formula & system & theory & remark & quadrupole coupling eQVzz/h of ⁵⁹Co [MHz] & field-gradient asymmetry η \\
\hline
rutile (TiO$_{2}$) & $\mathrm{Co_{Ti}}$ center, charge +1, spin 1, about C1 symmetry, nucleus: Co with 6 O at 1.81 to 1.92 Å, part of the defect, 1.81 Å from the atom with the most spin & HSE06 & not checked against measurements; this charge is never the stable one & -45.6 & 0.77 \\